Q: What does vdW-DF3-opt1 give for Pd2Se3S (space group P-3m1) (remark: doubtful: it includes the strain energy of another functional's geometry)?
A: The heat of formation is -0.3 eV per atom.

Q: What does r2SCAN+SOC give for the (010) surface of Ti2HfMoC4 (space group C2/m) (4.6 Å film) (remark: doubtful: it includes the strain energy of another functional's geometry)?
A: The γ_surf is 3.5 J/m².